{"formula": "gaseous CH2(SiCl3)2⁺", "case": "doublet, cation of: bis(trichlorosilyl)methane", "xc": "ωB97X-D3(BJ)", "highest Hirshfeld spin population on one Cl atom": 0.48, "lowest Hirshfeld spin population on one Si atom": 0.01, "highest Hirshfeld spin population on one Si atom": 0.02, "Hirshfeld spin population on the CH2 group": 0.00}